V2Ir5Pd [Amm2, #38]
functional: r²SCAN
volume-specific absorption cross-section σ_abs/V of a small sphere in H₂O (400–700 nm): 5.8 μm²/μm³
volume-specific absorption cross-section σ_abs/V of a small sphere in H₂O (700–1350 nm): 2.4 μm²/μm³

Ta3InB2 [P63/mmc, #194]
functional: r²SCAN
volume-specific absorption cross-section σ_abs/V of a small sphere in H₂O (400–700 nm): 12 μm²/μm³
volume-specific absorption cross-section σ_abs/V of a small sphere in H₂O (700–1350 nm): 4.6 μm²/μm³

CaAu2Si2 [I4/mmm, #139]
functional: r²SCAN
volume-specific absorption cross-section σ_abs/V of a small sphere in H₂O (400–700 nm): 15 μm²/μm³
volume-specific absorption cross-section σ_abs/V of a small sphere in H₂O (700–1350 nm): 8.7 μm²/μm³

Ta5Nb4Al [C2/m, #12]
functional: r²SCAN
volume-specific absorption cross-section σ_abs/V of a small sphere in H₂O (400–700 nm): 15 μm²/μm³
volume-specific absorption cross-section σ_abs/V of a small sphere in H₂O (700–1350 nm): 3.0 μm²/μm³

LaSnO [P4/nmm, #129]
functional: r²SCAN
volume-specific absorption cross-section σ_abs/V of a small sphere in H₂O (400–700 nm): 17 μm²/μm³
volume-specific absorption cross-section σ_abs/V of a small sphere in H₂O (700–1350 nm): 4.5 μm²/μm³

Y3Pd7As4 [C2/m, #12]
functional: r²SCAN
volume-specific absorption cross-section σ_abs/V of a small sphere in H₂O (400–700 nm): 15 μm²/μm³
volume-specific absorption cross-section σ_abs/V of a small sphere in H₂O (700–1350 nm): 6.9 μm²/μm³

NbVCTe2 [P3m1, #156]
functional: r2SCAN+rVV10
volume-specific absorption cross-section σ_abs/V of a small sphere in H₂O (400–700 nm): 10 μm²/μm³
volume-specific absorption cross-section σ_abs/V of a small sphere in H₂O (700–1350 nm): 4.7 μm²/μm³

BaScBi [I4/mmm, #139]
functional: r2SCAN+rVV10
volume-specific absorption cross-section σ_abs/V of a small sphere in H₂O (400–700 nm): 12 μm²/μm³
volume-specific absorption cross-section σ_abs/V of a small sphere in H₂O (700–1350 nm): 6.1 μm²/μm³

HfRuRhGe [I-4m2, #119]
functional: r²SCAN
volume-specific absorption cross-section σ_abs/V of a small sphere in H₂O (400–700 nm): 8.4 μm²/μm³
volume-specific absorption cross-section σ_abs/V of a small sphere in H₂O (700–1350 nm): 4.7 μm²/μm³

Mg3TiPd4 [P4/mmm, #123]
functional: r²SCAN
volume-specific absorption cross-section σ_abs/V of a small sphere in H₂O (400–700 nm): 26 μm²/μm³
volume-specific absorption cross-section σ_abs/V of a small sphere in H₂O (700–1350 nm): 5.0 μm²/μm³

Mg2B [R-3m]
functional: r²SCAN
volume-specific absorption cross-section σ_abs/V of a small sphere in H₂O (400–700 nm): 10 μm²/μm³
volume-specific absorption cross-section σ_abs/V of a small sphere in H₂O (700–1350 nm): 2.6 μm²/μm³

Li4Ba [P63/mmc, #194]
functional: r²SCAN
volume-specific absorption cross-section σ_abs/V of a small sphere in H₂O (400–700 nm): 94 μm²/μm³
volume-specific absorption cross-section σ_abs/V of a small sphere in H₂O (700–1350 nm): 4.5 μm²/μm³